DFT results

PBEsol run on paraelectric lithium niobate, -1.5% biaxial strain in the (0001) plane finished: computed band gap E_g = 2.63 eV; vs experiment: unstrained LiNbO3 (R3c): optical gap = 3.78 eV (single crystal, indirect, non-reduced crystal, optical absorption)
PBE run on Al3Ga4P7 (space group R3m), R3m order with 29% unlike pairs finished: computed band gap E_g = 1.56 eV
PBE run on Ge2Si2Ti3V (space group Pmmm), at 4 GPa finished: computed band gap E_g = 0.00 eV
PBE run on SeTe3Zn4 (space group I-42m) finished: computed band gap E_g = 1.08 eV
HSE06 run on LaFe3B4O12 (space group R32), -0.75% biaxial strain in the (0001) plane (remark: not the ground state) finished: computed band gap E_g = 3.40 eV
HSE06@PBE run on Al2AsSb (space group C222), -1.5% uniaxial strain along [100] finished: computed band gap E_g = 1.70 eV
PBEsol run on Cd6S3SeTe2 (space group P3m1), -0.75% uniaxial strain along [11-20] finished: computed band gap E_g = 0.00 eV
HSE06@PBE run on TeO2 (space group P43212), +0.8% biaxial strain in the (001) plane finished: computed band gap E_g = 3.76 eV; vs experiment: unstrained TeO2 (P41212): optical gap = 3.5 eV